Relaxed structures from a DFT study of an Al vacancy near the interface of pseudomorphic Al0.5Ga0.5N on GaN(0001)

They can include metastable forms and reference structures, such as a clean host or a free molecule. Learned potentials proposed many of the starting structures, and made any amorphous part.

A periodic cell (Al39Ga120N160, charge -1, net moment 2 μB), relaxed in HSE06:
319
Lattice="12.7344 0 0 0 11.0283 0 0 0 25.6158" pbc="T T T"
N 0.002 1.839 0.723
N 3.182 1.837 0.677
N 6.369 1.839 0.722
N 9.549 1.837 0.68
N 1.59 4.594 0.678
N 4.777 4.596 0.721
N 7.957 4.594 0.679
N 11.144 4.597 0.725
N 3.185 7.354 0.723
N 6.365 7.351 0.678
N 9.553 7.354 0.724
N 12.732 7.351 0.68
N 1.594 10.111 0.723
N 4.773 10.109 0.677
N 7.961 10.111 0.723
N 11.14 10.108 0.68
Ga 1.597 0.922 1.347
Ga 4.77 0.917 1.333
Ga 7.963 0.922 1.347
Ga 11.137 0.917 1.335
Ga 0.005 3.679 1.347
Ga 3.179 3.673 1.333
Ga 6.372 3.679 1.346
Ga 9.545 3.674 1.334
Ga 1.587 6.43 1.333
Ga 4.78 6.436 1.346
Ga 7.953 6.431 1.334
Ga 11.147 6.437 1.348
Ga 3.189 9.194 1.347
Ga 6.362 9.188 1.333
Ga 9.555 9.193 1.348
Ga 12.73 9.188 1.335
N 1.593 0.92 3.3
N 4.773 0.918 3.291
N 7.96 0.92 3.3
N 11.14 0.918 3.293
N 0.001 3.677 3.301
N 3.181 3.675 3.291
N 6.369 3.677 3.299
N 9.548 3.675 3.292
N 1.589 6.432 3.292
N 4.777 6.434 3.299
N 7.957 6.433 3.293
N 11.144 6.435 3.301
N 3.185 9.192 3.3
N 6.365 9.189 3.292
N 9.552 9.191 3.301
N 12.732 9.19 3.293
Ga -0.001 1.837 3.934
Ga 3.185 1.839 3.936
Ga 6.365 1.838 3.933
Ga 9.551 1.839 3.936
Ga 1.593 4.596 3.936
Ga 4.774 4.595 3.932
Ga 7.959 4.596 3.936
Ga 11.141 4.595 3.933
Ga 0.001 7.353 3.936
Ga 3.183 7.351 3.932
Ga 6.367 7.353 3.936
Ga 9.549 7.352 3.934
Ga 1.591 10.109 3.934
Ga 4.776 10.11 3.936
Ga 7.957 10.109 3.933
Ga 11.143 10.11 3.937
N 0 1.837 5.889
N 3.184 1.838 5.888
N 6.366 1.838 5.886
N 9.55 1.839 5.89
N 1.592 4.596 5.888
N 4.774 4.595 5.886
N 7.959 4.596 5.889
N 11.141 4.596 5.887
N 0 7.352 5.89
N 3.183 7.351 5.885
N 6.367 7.352 5.889
N 9.55 7.353 5.89
N 1.591 10.11 5.889
N 4.776 10.11 5.888
N 7.958 10.109 5.888
N 11.142 10.109 5.89
Ga 1.594 0.92 6.533
Ga 4.775 0.919 6.532
Ga 7.957 0.919 6.53
Ga 11.142 0.919 6.529
Ga -0.001 3.677 6.527
Ga 3.184 3.675 6.531
Ga 6.365 3.675 6.529
Ga 9.55 3.677 6.53
Ga 1.593 6.433 6.53
Ga 4.774 6.432 6.53
Ga 7.958 6.433 6.531
Ga 11.141 6.433 6.53
Ga 0 9.19 6.529
Ga 3.184 9.188 6.528
Ga 6.367 9.19 6.531
Ga 9.549 9.191 6.531
N 1.594 0.92 8.487
N 4.774 0.919 8.479
N 7.957 0.918 8.482
N 11.14 0.919 8.48
N 3.184 3.675 8.478
N 6.366 3.676 8.479
N 9.55 3.677 8.482
N 12.731 3.679 8.478
N 1.592 6.434 8.479
N 4.774 6.432 8.482
N 7.958 6.433 8.482
N 11.14 6.434 8.485
N 3.184 9.186 8.479
N 6.368 9.19 8.48
N 9.549 9.191 8.487
N 12.732 9.19 8.481
Ga 3.193 1.843 9.139
Ga 6.362 1.837 9.132
Ga 9.548 1.839 9.123
Ga 12.732 1.841 9.117
Ga 1.595 4.594 9.126
Ga 4.773 4.592 9.132
Ga 7.955 4.594 9.124
Ga 11.141 4.594 9.125
Ga 3.183 7.348 9.13
Ga 0.003 7.351 9.123
Ga 6.365 7.353 9.126
Ga 9.547 7.352 9.126
Ga 1.594 10.104 9.118
Ga 4.776 10.111 9.127
Ga 7.953 10.11 9.13
Ga 11.143 10.111 9.123
N 3.194 1.843 11.085
N 6.365 1.84 11.071
N 9.552 1.841 11.073
N 12.728 1.843 11.069
N 1.586 4.596 11.063
N 4.777 4.59 11.071
N 7.962 4.597 11.075
N 11.136 4.596 11.081
N 3.18 7.343 11.084
N 0 7.355 11.074
N 6.37 7.352 11.073
N 9.547 7.355 11.082
N 1.593 10.1 11.069
N 4.775 10.102 11.064
N 7.954 10.11 11.084
N 11.145 10.114 11.078
Ga 1.613 0.929 11.665
Ga 7.949 0.926 11.721
Ga 11.141 0.925 11.719
Ga 0.007 3.684 11.707
Ga 6.361 3.672 11.715
Ga 9.545 3.675 11.72
Ga 1.59 6.422 11.731
Ga 4.779 6.421 11.722
Ga 7.953 6.431 11.722
Ga 11.143 6.438 11.708
Ga 0.001 9.19 11.72
Ga 3.194 9.187 11.71
Ga 6.356 9.19 11.732
Ga 9.549 9.197 11.713
Ga 4.772 0.915 11.794
Ga 3.181 3.673 11.794
N 1.365 0.787 13.576
N 4.919 0.777 13.657
N 8.024 0.942 13.667
N 11.105 0.912 13.689
N 0.019 3.714 13.665
N 6.404 3.694 13.666
N 9.523 3.663 13.689
N 3.132 3.869 13.657
N 7.942 6.404 13.689
N 1.53 6.459 13.693
N 4.832 6.469 13.669
N 11.164 6.457 13.664
N 6.371 9.131 13.694
N 3.225 9.191 13.666
N 9.586 9.212 13.667
N 12.69 9.171 13.689
Ga 6.341 1.822 14.262
Al 9.547 1.845 14.268
Ga 12.701 1.89 14.299
Al 1.601 4.618 14.26
Ga 4.751 4.575 14.262
Al 7.952 4.585 14.265
Ga 11.137 4.608 14.279
Ga 3.195 7.332 14.269
Al 6.381 7.338 14.27
Ga 9.548 7.359 14.278
Al 12.717 7.36 14.269
Ga 1.616 10.049 14.296
Al 4.802 10.102 14.259
Ga 7.955 10.122 14.27
Al 11.14 10.12 14.266
N 9.522 1.825 16.17
N 0.019 1.862 16.249
N 6.41 1.858 16.244
N 1.543 4.593 16.174
N 4.814 4.619 16.244
N 7.93 4.575 16.169
N 11.168 4.616 16.245
N 6.345 7.327 16.174
N 12.692 7.338 16.172
N 3.213 7.365 16.242
N 9.579 7.372 16.244
N 1.618 10.113 16.248
N 4.752 10.068 16.173
N 7.991 10.129 16.242
N 11.11 10.097 16.168
N 3.146 1.815 16.437
Al 1.546 0.892 16.814
Ga 4.809 0.888 16.771
Al 7.966 0.925 16.795
Ga 11.123 0.916 16.809
Al 0.005 3.69 16.808
Ga 3.175 3.719 16.772
Al 6.37 3.677 16.794
Ga 9.54 3.674 16.807
Ga 1.579 6.438 16.803
Al 4.786 6.435 16.795
Ga 7.953 6.423 16.806
Al 11.143 6.438 16.804
Al 3.198 9.186 16.803
Ga 6.368 9.177 16.802
Al 9.553 9.196 16.798
Ga 12.715 9.18 16.809
N 1.611 0.931 18.71
N 7.997 0.939 18.699
N 0.031 3.697 18.705
N 6.403 3.697 18.699
N 4.811 6.456 18.699
N 11.175 6.454 18.703
N 3.217 9.209 18.703
N 9.586 9.21 18.699
N 4.752 0.895 18.765
N 11.109 0.901 18.772
N 3.15 3.668 18.765
N 9.52 3.658 18.772
N 1.557 6.42 18.771
N 7.93 6.414 18.772
N 6.341 9.169 18.771
N 12.7 9.172 18.772
Ga 0.001 1.847 19.34
Al 3.181 1.837 19.311
Ga 6.376 1.843 19.326
Al 9.543 1.836 19.334
Al 1.586 4.596 19.33
Ga 4.784 4.601 19.326
Al 7.953 4.591 19.332
Ga 11.148 4.601 19.336
Al 6.363 7.348 19.331
Al 12.727 7.349 19.335
Ga 3.193 7.355 19.331
Ga 9.558 7.358 19.334
Ga 1.6 10.106 19.339
Al 4.773 10.104 19.328
Ga 7.968 10.115 19.331
Al 11.135 10.107 19.335
N 3.148 1.818 21.215
N 9.516 1.819 21.23
N 1.556 4.576 21.227
N 7.925 4.575 21.229
N 6.333 7.332 21.228
N 12.698 7.333 21.23
N 4.741 10.088 21.226
N 11.107 10.09 21.23
N 0.029 1.857 21.302
N 6.398 1.856 21.295
N 4.806 4.613 21.295
N 11.172 4.614 21.3
N 3.214 7.369 21.298
N 9.581 7.371 21.299
N 1.622 10.125 21.301
N 7.99 10.127 21.297
Al 1.599 0.923 21.859
Ga 4.764 0.914 21.854
Al 7.963 0.923 21.863
Ga 11.131 0.914 21.864
Al 0.005 3.681 21.865
Ga 3.174 3.669 21.854
Al 6.372 3.679 21.86
Ga 9.54 3.671 21.863
Ga 1.582 6.428 21.861
Al 4.781 6.435 21.862
Ga 7.949 6.428 21.861
Al 11.147 6.437 21.865
Al 3.19 9.192 21.863
Ga 6.358 9.185 21.86
Al 9.555 9.194 21.865
Ga 12.723 9.185 21.864
N 1.628 0.94 23.757
N 4.741 0.9 23.818
N 7.994 0.94 23.76
N 11.108 0.9 23.824
N 0.035 3.697 23.761
N 3.15 3.656 23.818
N 6.402 3.697 23.758
N 9.517 3.657 23.823
N 1.558 6.414 23.822
N 7.925 6.414 23.822
N 4.811 6.454 23.759
N 11.178 6.454 23.762
N 3.219 9.211 23.76
N 6.333 9.171 23.821
N 9.586 9.211 23.761
N 12.7 9.171 23.824
Ga 0.006 1.841 24.387
Al 3.181 1.837 24.394
Ga 6.372 1.841 24.385
Al 9.547 1.836 24.397
Al 1.589 4.593 24.395
Ga 4.78 4.598 24.385
Al 7.955 4.593 24.396
Ga 11.148 4.599 24.389
Ga 3.189 7.355 24.387
Al 6.364 7.351 24.395
Ga 9.556 7.356 24.388
Al 12.731 7.35 24.397
Ga 1.598 10.113 24.386
Al 4.772 10.108 24.394
Ga 7.964 10.113 24.387
Al 11.139 10.108 24.398

A periodic cell (Al39Ga120N160, charge -2, net moment 1 μB), relaxed in HSE06:
319
Lattice="12.7344 0 0 0 11.0283 0 0 0 25.6158" pbc="T T T"
N 0.001 1.838 0.719
N 3.18 1.836 0.67
N 6.367 1.838 0.717
N 9.547 1.837 0.68
N 1.589 4.593 0.674
N 4.776 4.595 0.717
N 7.956 4.594 0.679
N 11.143 4.596 0.725
N 3.185 7.353 0.722
N 6.364 7.351 0.678
N 9.551 7.353 0.724
N 12.731 7.351 0.68
N 1.592 10.111 0.719
N 4.773 10.109 0.673
N 7.96 10.11 0.723
N 11.139 10.107 0.681
Ga 1.597 0.922 1.339
Ga 4.769 0.916 1.325
Ga 7.961 0.922 1.342
Ga 11.137 0.917 1.329
Ga 0.005 3.678 1.341
Ga 3.178 3.672 1.325
Ga 6.369 3.678 1.339
Ga 9.544 3.673 1.331
Ga 1.586 6.429 1.328
Ga 4.779 6.434 1.34
Ga 7.953 6.43 1.331
Ga 11.146 6.436 1.345
Ga 3.188 9.194 1.339
Ga 6.36 9.188 1.328
Ga 9.554 9.193 1.345
Ga 12.73 9.188 1.329
N 1.593 0.92 3.295
N 4.773 0.918 3.285
N 7.96 0.92 3.297
N 11.141 0.918 3.29
N 0.001 3.677 3.297
N 3.181 3.675 3.285
N 6.369 3.677 3.295
N 9.548 3.675 3.29
N 1.589 6.432 3.288
N 4.777 6.434 3.295
N 7.957 6.433 3.29
N 11.143 6.435 3.3
N 3.185 9.192 3.295
N 6.365 9.189 3.288
N 9.552 9.191 3.3
N 12.732 9.19 3.29
Ga 0 1.837 3.93
Ga 3.185 1.839 3.931
Ga 6.365 1.838 3.928
Ga 9.551 1.839 3.933
Ga 1.593 4.596 3.931
Ga 4.774 4.595 3.927
Ga 7.959 4.596 3.933
Ga 11.141 4.595 3.93
Ga 0.001 7.353 3.934
Ga 3.183 7.352 3.926
Ga 6.367 7.353 3.933
Ga 9.549 7.352 3.933
Ga 1.591 10.11 3.929
Ga 4.776 10.111 3.931
Ga 7.957 10.109 3.93
Ga 11.143 10.11 3.934
N 0.001 1.838 5.884
N 3.185 1.839 5.882
N 6.368 1.838 5.881
N 9.552 1.84 5.886
N 1.593 4.596 5.883
N 4.776 4.596 5.88
N 7.961 4.597 5.885
N 11.142 4.597 5.884
N 0 7.353 5.886
N 3.184 7.352 5.879
N 6.369 7.353 5.885
N 9.551 7.354 5.888
N 1.592 10.11 5.884
N 4.777 10.11 5.883
N 7.96 10.11 5.884
N 11.143 10.11 5.888
Ga 1.595 0.921 6.531
Ga 4.776 0.92 6.528
Ga 7.959 0.919 6.529
Ga 11.143 0.92 6.529
Ga 0 3.678 6.525
Ga 3.185 3.676 6.528
Ga 6.367 3.677 6.525
Ga 9.551 3.677 6.53
Ga 1.594 6.435 6.528
Ga 4.775 6.434 6.528
Ga 7.959 6.434 6.531
Ga 11.143 6.434 6.531
Ga 0.001 9.191 6.529
Ga 3.185 9.188 6.526
Ga 6.368 9.191 6.529
Ga 9.55 9.192 6.533
N 1.596 0.921 8.482
N 4.778 0.92 8.472
N 7.962 0.918 8.477
N 11.143 0.92 8.478
N 3.186 3.678 8.472
N 6.37 3.678 8.47
N 9.552 3.678 8.479
N 12.732 3.679 8.472
N 1.593 6.437 8.474
N 4.776 6.436 8.475
N 7.961 6.435 8.48
N 11.143 6.435 8.484
N -0.001 9.191 8.478
N 3.184 9.186 8.473
N 6.371 9.19 8.474
N 9.552 9.193 8.486
Ga 0 1.842 9.119
Ga 3.196 1.845 9.137
Ga 6.367 1.84 9.128
Ga 9.551 1.839 9.127
Ga 1.595 4.596 9.124
Ga 4.777 4.595 9.128
Ga 7.958 4.595 9.127
Ga 11.143 4.595 9.129
Ga 3.185 7.35 9.133
Ga 0.005 7.353 9.128
Ga 6.367 7.354 9.129
Ga 9.549 7.354 9.13
Ga 1.596 10.106 9.12
Ga 4.777 10.11 9.125
Ga 7.955 10.112 9.133
Ga 11.146 10.113 9.128
N 3.2 1.846 11.077
N 6.375 1.845 11.059
N 9.557 1.842 11.073
N 12.733 1.844 11.066
N 1.583 4.601 11.052
N 4.786 4.595 11.059
N 7.967 4.599 11.073
N 11.139 4.598 11.081
N 3.182 7.343 11.082
N 0.003 7.358 11.074
N 6.373 7.354 11.072
N 9.55 7.357 11.083
N 1.595 10.103 11.067
N 4.776 10.097 11.053
N 7.956 10.112 11.083
N 11.149 10.117 11.079
Ga 1.621 0.933 11.669
Ga 7.95 0.929 11.729
Ga 11.147 0.928 11.73
Ga 0.013 3.684 11.714
Ga 6.363 3.673 11.719
Ga 9.548 3.676 11.727
Ga 1.593 6.421 11.74
Ga 4.781 6.421 11.73
Ga 7.954 6.432 11.728
Ga 11.147 6.439 11.715
Ga 0.006 9.193 11.73
Ga 3.197 9.19 11.716
Ga 6.356 9.193 11.741
Ga 9.551 9.2 11.72
Ga 4.784 0.914 11.785
Ga 3.186 3.684 11.785
N 1.359 0.784 13.572
N 4.954 0.761 13.625
N 3.135 3.905 13.626
N 8.033 0.944 13.669
N 11.112 0.915 13.694
N 0.023 3.714 13.666
N 6.405 3.695 13.663
N 9.527 3.664 13.692
N 7.945 6.403 13.692
N 1.528 6.466 13.696
N 4.836 6.475 13.67
N 11.166 6.458 13.668
N 6.377 9.127 13.696
N 3.226 9.195 13.666
N 9.589 9.213 13.671
N 12.693 9.175 13.694
Ga 6.335 1.82 14.272
Al 9.552 1.844 14.277
Ga 12.714 1.89 14.321
Al 1.61 4.618 14.268
Ga 4.745 4.572 14.273
Al 7.95 4.583 14.272
Ga 11.144 4.607 14.288
Ga 3.197 7.335 14.277
Al 6.382 7.338 14.279
Ga 9.549 7.359 14.285
Al 12.719 7.364 14.279
Ga 1.622 10.059 14.318
Al 4.805 10.111 14.266
Ga 7.954 10.125 14.276
Al 11.144 10.123 14.275
N 9.521 1.823 16.177
N 6.405 1.856 16.246
N 1.543 4.593 16.176
N 4.81 4.616 16.247
N 7.929 4.574 16.174
N 6.344 7.327 16.18
N 12.69 7.339 16.179
N 3.212 7.366 16.248
N 9.578 7.371 16.249
N 4.75 10.069 16.175
N 7.99 10.128 16.246
N 11.108 10.096 16.175
N 0.017 1.861 16.263
N 11.168 4.615 16.252
N 1.617 10.113 16.261
N 3.13 1.807 16.48
Al 1.603 0.925 16.833
Ga 4.74 0.923 16.763
Al 7.954 0.927 16.798
Ga 11.13 0.919 16.817
Ga 3.171 3.643 16.765
Al 0.013 3.686 16.814
Al 6.359 3.671 16.796
Ga 9.539 3.671 16.81
Ga 1.583 6.427 16.806
Al 4.78 6.425 16.798
Ga 7.948 6.422 16.81
Al 11.145 6.437 16.809
Al 3.198 9.193 16.808
Ga 6.356 9.184 16.805
Al 9.552 9.197 16.803
Ga 12.722 9.185 16.817
N 1.566 0.905 18.75
N 7.996 0.937 18.704
N 0.028 3.696 18.715
N 6.401 3.695 18.705
N 11.17 6.45 18.709
N 4.811 6.459 18.705
N 3.214 9.208 18.712
N 9.582 9.207 18.705
N 4.777 0.876 18.791
N 11.096 0.898 18.782
N 3.147 3.7 18.791
N 9.516 3.656 18.778
N 1.551 6.424 18.778
N 7.929 6.41 18.777
N 6.342 9.164 18.777
N 12.689 9.163 18.781
Al 3.174 1.833 19.212
Ga 6.368 1.835 19.325
Al 9.537 1.833 19.335
Ga 12.727 1.84 19.348
Al 1.589 4.597 19.334
Ga 4.774 4.599 19.325
Al 7.947 4.587 19.332
Ga 11.147 4.597 19.336
Al 6.361 7.346 19.331
Al 12.723 7.346 19.336
Ga 3.191 7.355 19.329
Ga 9.554 7.356 19.334
Ga 1.59 10.102 19.346
Al 4.775 10.106 19.332
Ga 7.962 10.115 19.329
Al 11.131 10.105 19.337
N 3.144 1.815 21.183
N 9.511 1.817 21.235
N 1.546 4.578 21.238
N 7.923 4.574 21.233
N 6.332 7.329 21.233
N 12.693 7.33 21.236
N 4.739 10.078 21.236
N 11.103 10.088 21.236
N 0.017 1.859 21.316
N 6.4 1.857 21.304
N 4.809 4.614 21.304
N 11.166 4.614 21.306
N 3.212 7.365 21.303
N 9.578 7.37 21.304
N 1.618 10.115 21.315
N 7.988 10.126 21.302
Al 1.602 0.925 21.836
Ga 4.752 0.918 21.827
Ga 3.172 3.656 21.827
Al 7.958 0.922 21.862
Ga 11.127 0.913 21.864
Al 0 3.681 21.865
Al 6.369 3.677 21.858
Ga 9.537 3.669 21.861
Ga 1.58 6.425 21.859
Al 4.778 6.431 21.86
Ga 7.946 6.426 21.859
Al 11.143 6.435 21.865
Al 3.188 9.188 21.863
Ga 6.355 9.183 21.858
Al 9.552 9.193 21.863
Ga 12.721 9.182 21.864
N 1.627 0.94 23.749
N 4.738 0.899 23.809
N 7.993 0.938 23.763
N 11.105 0.898 23.829
N 0.031 3.697 23.765
N 3.147 3.654 23.809
N 6.402 3.696 23.761
N 9.514 3.656 23.826
N 1.555 6.414 23.826
N 7.924 6.412 23.825
N 4.809 6.454 23.761
N 11.175 6.453 23.765
N 3.217 9.208 23.763
N 6.333 9.169 23.824
N 9.584 9.209 23.764
N 12.696 9.169 23.828
Ga 0.007 1.839 24.377
Al 3.179 1.836 24.38
Ga 6.366 1.839 24.374
Al 9.544 1.835 24.395
Al 1.59 4.591 24.385
Ga 4.775 4.595 24.373
Al 7.953 4.592 24.393
Ga 11.145 4.597 24.386
Al 6.362 7.35 24.392
Al 12.729 7.349 24.395
Ga 3.188 7.354 24.383
Ga 9.553 7.354 24.385
Ga 1.596 10.115 24.376
Al 4.77 10.11 24.384
Ga 7.962 10.112 24.384
Al 11.136 10.106 24.396

A periodic cell (Al39Ga120N160, charge -3), relaxed in HSE06:
319
Lattice="12.7344 0 0 0 11.0283 0 0 0 25.6158" pbc="T T T"
N 0.002 1.838 0.713
N 3.18 1.836 0.662
N 6.367 1.838 0.712
N 9.547 1.837 0.678
N 1.59 4.593 0.667
N 4.775 4.595 0.711
N 7.956 4.594 0.678
N 11.143 4.596 0.723
N 3.184 7.353 0.72
N 6.364 7.35 0.677
N 9.551 7.353 0.723
N 12.73 7.35 0.677
N 1.592 10.112 0.712
N 4.773 10.109 0.667
N 7.96 10.11 0.722
N 11.138 10.107 0.678
Ga 1.597 0.922 1.333
Ga 4.768 0.917 1.319
Ga 7.96 0.922 1.339
Ga 11.138 0.917 1.325
Ga 0.006 3.677 1.335
Ga 3.178 3.671 1.319
Ga 6.368 3.677 1.335
Ga 9.544 3.673 1.329
Ga 1.586 6.428 1.324
Ga 4.778 6.433 1.337
Ga 7.952 6.43 1.33
Ga 11.146 6.436 1.344
Ga 3.187 9.195 1.334
Ga 6.359 9.188 1.325
Ga 9.554 9.193 1.344
Ga 12.731 9.188 1.325
N 1.593 0.92 3.289
N 4.772 0.918 3.281
N 7.96 0.92 3.294
N 11.14 0.918 3.286
N 0.002 3.677 3.292
N 3.181 3.674 3.28
N 6.368 3.677 3.291
N 9.548 3.675 3.288
N 1.589 6.431 3.284
N 4.777 6.434 3.292
N 7.957 6.433 3.289
N 11.143 6.435 3.297
N 3.185 9.192 3.29
N 6.364 9.189 3.286
N 9.552 9.191 3.298
N 12.732 9.19 3.286
Ga 0 1.837 3.928
Ga 3.184 1.839 3.93
Ga 6.364 1.837 3.928
Ga 9.551 1.838 3.934
Ga 1.593 4.595 3.931
Ga 4.773 4.594 3.928
Ga 7.958 4.595 3.933
Ga 11.142 4.594 3.93
Ga 0.002 7.353 3.934
Ga 3.182 7.352 3.926
Ga 6.366 7.353 3.933
Ga 9.549 7.352 3.935
Ga 1.591 10.11 3.928
Ga 4.775 10.111 3.931
Ga 7.957 10.109 3.931
Ga 11.144 10.11 3.934
N 0.001 1.838 5.879
N 3.184 1.838 5.878
N 6.367 1.837 5.879
N 9.552 1.839 5.884
N 1.593 4.596 5.88
N 4.774 4.595 5.878
N 7.96 4.596 5.883
N 11.142 4.596 5.882
N 0 7.353 5.884
N 3.183 7.352 5.877
N 6.368 7.353 5.884
N 9.551 7.353 5.887
N 1.591 10.11 5.879
N 4.776 10.11 5.881
N 7.959 10.109 5.883
N 11.143 10.11 5.885
Ga 1.594 0.92 6.535
Ga 4.774 0.92 6.534
Ga 7.958 0.92 6.533
Ga 11.144 0.92 6.533
Ga 0.001 3.676 6.53
Ga 3.184 3.674 6.534
Ga 6.366 3.676 6.529
Ga 9.551 3.677 6.533
Ga 1.594 6.434 6.532
Ga 4.773 6.433 6.532
Ga 7.958 6.434 6.534
Ga 11.143 6.434 6.535
Ga 0.002 9.192 6.534
Ga 3.183 9.189 6.531
Ga 6.367 9.191 6.533
Ga 9.551 9.192 6.537
N 1.595 0.92 8.476
N 4.775 0.92 8.473
N 7.96 0.919 8.477
N 11.143 0.919 8.476
N 3.184 3.675 8.472
N 6.369 3.678 8.47
N 9.552 3.677 8.478
N 12.733 3.678 8.471
N 1.593 6.435 8.474
N 4.775 6.435 8.476
N 7.96 6.435 8.48
N 11.143 6.435 8.483
N -0.001 9.192 8.476
N 3.184 9.187 8.472
N 6.37 9.191 8.475
N 9.551 9.193 8.486
Ga 0.004 1.839 9.137
Ga 6.363 1.839 9.136
Ga 9.553 1.837 9.134
Ga 1.595 4.594 9.133
Ga 4.773 4.593 9.136
Ga 7.958 4.594 9.131
Ga 11.145 4.593 9.135
Ga 0.006 7.355 9.136
Ga 3.183 7.352 9.14
Ga 6.365 7.354 9.134
Ga 9.55 7.354 9.136
Ga 1.595 10.111 9.138
Ga 4.774 10.112 9.134
Ga 7.955 10.112 9.139
Ga 11.148 10.114 9.137
Ga 3.187 1.84 9.158
N 3.19 1.841 11.082
N 6.372 1.845 11.063
N 9.556 1.84 11.074
N 12.73 1.846 11.065
N 1.584 4.598 11.057
N 4.785 4.595 11.063
N 7.967 4.6 11.074
N 11.138 4.598 11.081
N 3.182 7.342 11.083
N 0.002 7.357 11.075
N 6.372 7.354 11.074
N 9.549 7.357 11.085
N 1.596 10.099 11.066
N 4.774 10.099 11.058
N 7.955 10.112 11.085
N 11.149 10.116 11.08
Ga 7.95 0.931 11.734
Ga 11.156 0.929 11.749
Ga 0.013 3.674 11.723
Ga 6.362 3.673 11.721
Ga 9.55 3.673 11.731
Ga 1.591 6.418 11.745
Ga 4.777 6.421 11.734
Ga 7.954 6.433 11.731
Ga 11.149 6.437 11.722
Ga 0.012 9.199 11.75
Ga 3.187 9.193 11.726
Ga 6.353 9.196 11.745
Ga 9.554 9.202 11.726
Ga 1.609 0.926 11.785
Ga 4.766 0.921 11.8
Ga 3.183 3.666 11.8
N 1.441 0.827 13.624
N 4.969 0.764 13.637
N 3.149 3.921 13.636
N 8.03 0.948 13.671
N 11.082 0.912 13.7
N 0.023 3.705 13.669
N 6.41 3.701 13.665
N 9.523 3.663 13.694
N 7.944 6.405 13.694
N 11.16 6.444 13.672
N 1.525 6.459 13.699
N 4.837 6.486 13.673
N 6.375 9.13 13.698
N 12.672 9.146 13.699
N 3.219 9.195 13.67
N 9.582 9.21 13.674
Ga 0.04 1.829 14.282
Ga 6.345 1.824 14.27
Al 9.555 1.841 14.276
Al 1.608 4.608 14.263
Ga 4.753 4.588 14.27
Al 7.954 4.585 14.272
Ga 11.152 4.59 14.286
Ga 3.187 7.346 14.274
Al 6.383 7.344 14.278
Ga 9.553 7.358 14.284
Al 12.715 7.361 14.278
Ga 1.602 10.139 14.28
Al 4.793 10.114 14.261
Ga 7.953 10.129 14.275
Al 11.148 10.124 14.267
N 9.52 1.826 16.18
N 6.413 1.861 16.247
N 1.544 4.592 16.175
N 4.82 4.625 16.248
N 7.931 4.576 16.177
N 6.347 7.33 16.181
N 12.688 7.333 16.182
N 4.751 10.069 16.174
N 7.99 10.13 16.249
N 11.107 10.095 16.176
N 0.018 1.86 16.259
N 11.168 4.613 16.255
N 3.212 7.365 16.25
N 9.579 7.371 16.252
N 1.616 10.111 16.258
Al 1.584 0.913 16.823
Ga 4.78 0.907 16.779
Al 7.962 0.929 16.799
Ga 11.137 0.922 16.805
N 3.155 1.821 16.76
Al 0.013 3.676 16.804
Ga 3.177 3.686 16.779
Al 6.364 3.674 16.798
Ga 9.542 3.67 16.808
Ga 1.58 6.428 16.802
Al 4.783 6.434 16.798
Ga 7.951 6.424 16.808
Al 11.145 6.434 16.806
Al 3.189 9.196 16.799
Ga 6.358 9.185 16.804
Al 9.555 9.199 16.799
Ga 12.727 9.187 16.804
N 8.002 0.937 18.706
N 0.029 3.697 18.714
N 6.402 3.696 18.708
N 11.167 6.447 18.71
N 4.816 6.466 18.706
N 3.216 9.208 18.71
N 9.581 9.206 18.706
N 1.528 0.882 18.751
N 4.817 0.854 18.802
N 11.089 0.898 18.78
N 3.148 3.746 18.802
N 9.516 3.656 18.78
N 1.547 6.431 18.779
N 7.93 6.409 18.78
N 6.348 9.158 18.779
N 12.682 9.157 18.779
Al 3.174 1.832 19.029
Ga 6.377 1.835 19.331
Al 9.539 1.832 19.332
Ga 12.72 1.838 19.343
Al 1.585 4.606 19.337
Ga 4.779 4.609 19.33
Al 7.949 4.587 19.331
Ga 11.149 4.595 19.331
Al 6.365 7.347 19.331
Al 12.719 7.348 19.332
Ga 3.19 7.357 19.323
Ga 9.555 7.356 19.33
Ga 1.583 10.095 19.34
Al 4.78 10.097 19.335
Ga 7.963 10.116 19.325
Al 11.132 10.107 19.329
N 3.143 1.815 21.137
N 9.511 1.817 21.236
N 1.541 4.581 21.241
N 7.925 4.575 21.234
N 6.334 7.329 21.235
N 12.692 7.33 21.236
N 4.739 10.072 21.24
N 11.103 10.088 21.234
N 0.013 1.861 21.315
N 6.404 1.86 21.309
N 4.813 4.616 21.308
N 11.165 4.614 21.306
N 3.212 7.363 21.302
N 9.578 7.371 21.304
N 1.617 10.109 21.314
N 7.989 10.127 21.303
Al 1.613 0.931 21.805
Ga 4.737 0.926 21.796
Ga 3.171 3.64 21.796
Al 7.958 0.922 21.86
Ga 11.129 0.913 21.859
Al -0.001 3.68 21.861
Al 6.369 3.678 21.857
Ga 9.537 3.669 21.857
Ga 1.58 6.425 21.855
Al 4.778 6.431 21.858
Ga 7.947 6.426 21.857
Al 11.143 6.435 21.861
Al 3.187 9.186 21.858
Ga 6.355 9.184 21.856
Al 9.552 9.194 21.859
Ga 12.721 9.183 21.858
N 1.628 0.941 23.733
N 4.737 0.9 23.797
N 7.994 0.937 23.763
N 11.104 0.897 23.827
N 0.03 3.698 23.763
N 3.147 3.653 23.797
N 6.403 3.697 23.761
N 9.514 3.656 23.826
N 1.555 6.415 23.825
N 7.924 6.412 23.825
N 4.809 6.455 23.762
N 11.175 6.453 23.764
N 3.217 9.207 23.761
N 6.334 9.169 23.825
N 9.584 9.209 23.762
N 12.695 9.169 23.826
Ga 0.01 1.837 24.366
Al 3.18 1.836 24.366
Ga 6.362 1.837 24.364
Al 9.545 1.835 24.392
Al 1.592 4.589 24.375
Ga 4.772 4.593 24.363
Al 7.953 4.591 24.391
Ga 11.146 4.597 24.382
Al 6.361 7.35 24.39
Al 12.73 7.35 24.391
Ga 3.187 7.355 24.379
Ga 9.554 7.354 24.382
Ga 1.596 10.119 24.365
Al 4.77 10.113 24.375
Ga 7.962 10.112 24.381
Al 11.137 10.106 24.392
